Simulation summary

gaseous Hf(GeH3)(NMe2)3, name: tris(dimethylamido)(germyl)hafnium by ωB97M-V//ωB97X-D3(BJ) (remark: the ion is at best metastable) → Hf-centred 5d character of the orbital holding the additional electron in the structurally relaxed anion 65 %, Hf-centred 6s character of the orbital holding the additional electron in the structurally relaxed anion 11 %, H-centred 1s character of the orbital holding the additional electron in the structurally relaxed anion 6 %, weight of the relaxed anion's excess-electron orbital outside the span of the occupied free-atom shells 9 %, √⟨r²⟩ of the excess-electron orbital at the anion's equilibrium structure 2.1 Å